First-principles data

Ti7Ge2N10 [P-3m1], compare: mixture / PBEsol against the same mixture relaxed again / energy in PBEsol above the mixture of its competing phases: 22 meV per atom